Computed values

Task: estimate the PET-OMat-S (machine-learned potential) result for trigonal TiWNb₂C₄ (space group #156) (remark: doubtful: the cell is unstable against strain in DFT).
Answer: bulk modulus 274 GPa

Task: estimate the DFT-PBEsol result for hexagonal SnRh (space group #194).
Answer: bulk modulus 151 GPa

Task: estimate the DFT (r2SCAN) result for Mg4GeSn (space group R-3m).
Answer: bulk modulus 51 GPa

Task: estimate the DFT-PBEsol result for orthorhombic Al₄InZn₃La₂ (space group #38).
Answer: bulk modulus 77 GPa

Task: estimate the MACE-MPA-0 (machine-learned potential) result for RuCo8 (space group I4/mmm).
Answer: bulk modulus 201 GPa

Task: estimate the DFT (LDA) result for tetragonal AlIn₂PSb₂ (space group #119).
Answer: bulk modulus 56 GPa

Task: estimate the hybrid DFT (HSE06) result for monoclinic Pt₂MgSi₂ (space group #12).
Answer: bulk modulus 148 GPa

Q: What does DFT-PBEsol give for AlGeS2 (space group R-3m)?
A: The bulk modulus is 69 GPa.